r²SCAN+rVV10 run on rock-salt PbSe (space group Fm-3m), Ru on Pb's site finished: r_min(Ru–Se), charge state q = +3 = 2.55 Å, magnitude of the Ru displacement from its lattice site for defect charge +3 = 0.00 Å, r_min(Ru–Se), charge state q = +2 = 2.58 Å, magnitude of the Ru displacement from its lattice site for defect charge +2 = 0.02 Å, r_min(Ru–Se), charge state q = +1 = 2.57 Å, magnitude of the Ru displacement from its lattice site for defect charge +1 = 0.04 Å